{"compound": "wurtzite GaN", "space_group": "P63mc", "system": "W on Ga's site, charge +2, spin 1/2, about Cs symmetry", "method": "PBEsol on HSE06 geometries", "net spin on all the Ga atoms [electrons]": 0.13, "net spin on all the N atoms [electrons]": 0.24, "net spin on all the W atoms [electrons]": 0.63}
{"compound": "CoSi₂(110), Co/Si-terminated: Si₂Cl₆* → 2 SiCl₃*", "method": "RPBE//rev-vdW-DF2", "remark": "not checked against measurements", "reaction energy (each species adsorbed separately) [eV]": -1.22}
{"compound": "4H-silicon carbide", "space_group": "P6₃mc", "system": "Mo substituting for Si (Mo_Si), 4H polytype, charge +1, spin 1/2, on the quasi-cubic site of Si, about Cs symmetry, nucleus: Si with 4 C at 1.88 to 1.90 Å, 3.18 Å from the atom with the most spin, mean of 6 alike", "method": "PBEsol on HSE06 geometries", "remark": "a mean over unlike nuclei or directions", "net spin on the atom (in its Voronoi cell) [electrons]": 0.017}
{"compound": "amorphous In-Ga-Zn-O (In:Ga:Zn = 2:1:2)", "system": "In atom (bonded to 5 O; 2.71 Å from the defect) at interstitial H (charge +1; as a hydroxyl; nearest metals In at 2.6 Å, In at 2.7 Å, Ga at 2.7 Å, In at 2.8 Å and In at 3.0 Å)", "method": "r²SCAN", "remark": "not checked against measurements; a learned potential made the glass; without the cell's charged background, about 0.2 eV higher per unit of positive charge; with the core hole its sign may differ", "initial-state In 1s binding-energy shift (relative to its element's mean in the defect-free film) [eV]": 0.34, "initial-state In 1s binding-energy shift (relative to the same atom without the defect) [eV]": -0.09}
{"compound": "rhombohedral lanthanum aluminate", "system": "W substituting for Al (W_Al)", "method": "G0W0 from r²SCAN + r²SCAN relaxation energies", "remark": "spin-orbit coupling matters here, and is left out; less sure for a partly filled d or f shell; r2SCAN misplaces the host's 4f levels; the host's gap may be too narrow; not converged with the cell's size; not checked against measurements", "transition level above valence band (+3/+2) [eV]": 3.10}
{"compound": "Br-terminated Si(100)-(2×1) (one Br per dimer atom)", "system": "O atom (in Cl2MoO2; bonded to Mo, and to Si of the surface) of reacted MoO2Cl2 (turned into BrCl2MoO2 (with Br from the slab, on Si)), adsorbed at an areal density of 0.85/nm²", "method": "r²SCAN ΔSCF on r²SCAN+rVV10 geometries", "remark": "its lab check passed, but had no case like this; other products may be lower; less sure, as electrons probably drifted into a level that the hole pulls down", "core-level O 1s binding energy (from the vacuum level of the adsorbate-free surface, calibrated to one measured line) [eV]": 536.28}
{"compound": "wz-ZnO with Sn and compensating vacancies on 2.08% and 2.08% of the cation lattice sites, respectively", "system": "fully relaxed, single Zn₄₆SnO₄₈ SQS, single domain", "method": "DFT-LDA", "remark": "not checked against measurements; the gap is narrow, which makes responses unsure", "piezoelectric constant e33 [C/m²]": 1.46, "piezoelectric constant e31 [C/m²]": -0.57, "piezoelectric constant e15 [C/m²]": -0.50, "piezoelectric constant e31,f of a clamped film [C/m²]": -1.36}
{"compound": "wurtzite AlN", "space_group": "P63mc", "system": "O on N's site next to Zr on Al's site, charge -1, spin 1/2, about Cs symmetry, nucleus: Al with 4 N at 1.88 to 1.90 Å, 5.32 Å from the atom with the most spin, mean of 2 alike", "method": "HSE", "remark": "the isotropic part lacks core polarization", "isotropic ²⁷Al hyperfine coupling a [MHz]": 14.2, "axial ²⁷Al hyperfine coupling b (A∥ = a + 2b) [MHz]": 0.88}